DFT results

| crystal | case | method | remark | result |
|---|---|---|---|---|
| an O vacancy in amorphous In-Ga-Zn oxide (In:Ga:Zn = 1:1:4) | mean over samples | DD-PBE0 + transition-state theory with r²SCAN prefactors | a learned potential made the glass; not checked against measurements | log10 of the defect's diffusivity in cm²/s (charge +2, at 100 °C) -22.2; log10 of the defect's diffusivity in cm²/s (charge +2, at 200 °C) -17.7; log10 of the defect's diffusivity in cm²/s (charge +2, at 300 °C) -14.8; log10 of the defect's diffusivity in cm²/s (charge +2, at 400 °C) -12.8 |
| pair of neutral He and S atoms in vacuum | lowest-energy state found, with respect to the isolated atoms | scalar-relativistic LDA | not checked against measurements | interaction energy (1.2 Å apart) 2.166 eV; interaction energy (1.3 Å apart) 1.482 eV; interaction energy (1.4 Å apart) 1.154 eV; interaction energy (1.5 Å apart) 1.021 eV; interaction energy (1.6 Å apart) 0.993 eV; interaction energy (1.8 Å apart) 0.752 eV |